Calculated properties

Task: estimate the optB88-vdW//rev-vdW-DF2 result for loss of one H atom from adsorbed CH₃C(CH₃)C(CH₃)CH₃ to the surface, forming CH₃C(CH₂)C(CH₃)CH₃* and H*, on Al-terminated RuAl(100) (remark: not checked against measurements).
Answer: Δ_rE for separately adsorbed species -0.37 eV

Q: What does r²SCAN+rVV10 with HSE06 band edges + a hydrogenic model with r²SCAN's band mass give for interstitial N in α-SnO (space group P4/nmm) (in the growth that favours it most, with chemical potentials relative to the elements of -1.03 eV for N) (remark: an unsure finite-size correction; a lower state may be missing; not checked against measurements)?
A: The energy of formation for net charge 0 with the electron chemical potential at the VBM is 2.84 eV.

Task: estimate the B3LYP-D4/C-PCM result for the first transition state in the aqueous cleavage of the Si-H bond of SiH(SiH3)2-H (a cluster model of silicon) by water (helped by HF) (3 further explicit waters, etchant at 1 mol/L, associative path; at this point: Si-O forms and H transfer).
Answer: Si–H_LG distance (LG: leaving group) 1.595 Å, imaginary frequency magnitude 179 cm-1, forming Si–O bond distance 2.031 Å and bond angle between the attacking and departing groups 176 degrees

Q: What does HSE06 band edges on the r²SCAN+rVV10 line-up give for an MFM capacitor at 0 V (ferroelectric: tetragonal P4mm KNbO₃ (001), both electrodes: Rh (001)) (17 cation planes thick, ending in NbO2, fcc Rh strained to fit the film, abrupt single-domain model) (remark: this method missed its lab check; sensitive to the k-mesh; carriers spilled into the film in r2SCAN+rVV10, so barriers and fields reflect a pinned band edge, not the interface)?
A: The electron SBH at the interface on the tail side of the polarization vector is 0.38 eV, the electron barrier height for polarization directed toward the interface is -0.28 eV, the hole SBH at the interface on the tail side of the polarization vector is 2.53 eV and the depth of the valence-band maximum below the electrode Fermi level (P toward the interface) is 3.19 eV.

Q: What does r²SCAN ΔSCF give for an O atom (neighbours Zn at 1.97 Å (which has 4 O), Zn at 2.04 Å (4 O), In at 2.13 Å (4 O), In at 2.27 Å (6 O); 2.62 Å from the defect) at an O vacancy holding one H (charge +1; as H on metal; the missing O was bonded to 1 In, 1 Ga and 1 Zn; nearest metals Ga at 1.8 Å, In at 2.0 Å, Zn at 2.8 Å, In at 3.4 Å and Zn at 3.7 Å) in amorphous In-Ga-Zn-O (In:Ga:Zn = 5:1:6) (remark: not checked against measurements; a learned potential made the glass; without the cell's charged background, about 0.2 eV higher per unit of positive charge)?
A: The O 1s chemical shift in binding energy, referenced to the average of all O sites in the defect-free film is 0.20 eV.

Q: What does ωB97M-V/C-PCM//B3LYP-D4 give for the aqueous cleavage of the Zr-O bond of Zr(OH)2F-OZr(OH)3 (a cluster model of ZrO2) by acid hydrolysis with H3O⁺ (3 further explicit waters, etchant at 1 mol/L, hydrolysis) (remark: this method missed its lab check; includes the metal's uptake of water; the metal may hold too few waters; forms with a further bridge, which can be much lower, were left out)?
A: The Gibbs free energy of the reactant complex relative to the separated reactants at 25 °C is -158.2 kJ/mol, the free energy barrier to Zr–O bond breaking measured from the isolated reactants at 25 °C is -90.1 kJ/mol and the Gibbs free energy of the product complex relative to the separated reactants at 25 °C is -116.8 kJ/mol.

Task: estimate the DFT-r2SCAN result for V_O near the a-Al₂O₃/a-InGa₃Zn₂O₈ interface (at a depth of 4.0 Å in amorphous InGa₃Zn₂O₈ from interface 1, with 2 Ga and 1 In nearest neighbors) (remark: one site in one model; the glass itself may hold the carrier; a nearby site is lower; a lower state of another sort isn't counted; not converged with the cell's size; a lower structure may be missing; the same calculation in HSE06 missed its lab check).
Answer: E(+2/0) − E_V, with E_V of amorphous InGa₃Zn₂O₈ 1.48 eV

Q: What does rev-vdW-DF2//r²SCAN+rVV10 give for the reaction O-H* + SiMe3(NMe2) → O-SiMe3* + HNMe2 (first ligand exchange) on hydroxylated monoclinic ZrO2(-111), with 2.3 terminal OH, 2.3 bridging OH and 2.3 H2O per nm² (cell area 1.33 nm²) (remark: not checked against measurements)?
A: The adsorption energy prior to reaction (negative values indicate binding) is -0.70 eV, the overall reaction energy ΔE (isolated reactants → isolated products) is -0.60 eV, the reaction energy from separated reactants to separated products at the most favorable site found is -0.78 eV, the reaction energy ΔE from non-interacting reactants to adsorbed products, desorption not included is -1.13 eV and the gaseous product desorption energy is 0.53 eV.